Formula & Symmetry & Functional & Colour CIELAB (L*) & Colour CIELAB (a*) & Colour CIELAB (b*) & Colour CIELAB (C*) \\
\hline
Y4InSn3 & Pmm2 & DFT (r2SCAN) & 72 & 1 & -1 & 2 \\
Ag12Al3Sn & P4/mmm & DFT (r2SCAN) & 91 & -2 & 14 & 14 \\
PtIn3 & Pnma & DFT (r2SCAN) & 87 & 0.00 & 0.00 & 0.00 \\
Ag4Au2Sn & C2/m & DFT (r2SCAN) & 87 & -1 & 5 & 5 \\
La3Ni6Ga2 & Im-3m & DFT (r2SCAN) & 82 & 3 & 7 & 8 \\
Pd4Pt3Zn2 & C2/m & DFT (r2SCAN) & 86 & 0.00 & 5 & 5 \\
BaPd2Au10 & Fmmm & DFT (r2SCAN) & 78 & 2 & 5 & 6 \\
SrMgZnSn2 & P4/nmm & DFT (r2SCAN) & 77 & -4 & -3 & 5 \\
Ni8Sn & I4/mmm & DFT (r2SCAN) & 84 & 0.00 & 4 & 4 \\
CaCePt2As2 & P-3m1 & DFT (r2SCAN) & 71 & 0.00 & 10 & 10 \\
ZrPd5P & P4/mmm & DFT (r2SCAN) & 82 & -4 & 8 & 9 \\
TlSc3N2 & P63/mmc & DFT (r2SCAN) & 76 & -4 & 20 & 21 \\
HfPtSi2 & Cmcm & DFT (r2SCAN) & 79 & 2 & 7 & 7 \\
Mo2FePt & P4/mmm & DFT (r2SCAN) & 83 & 2 & -1 & 2 \\
FeSi3 & P21/m & DFT (r2SCAN) & 74 & 2 & -2 & 2 \\
ScZrAu4 & P4/mmm & DFT (r2SCAN) & 76 & -1 & 0.00 & 1 \\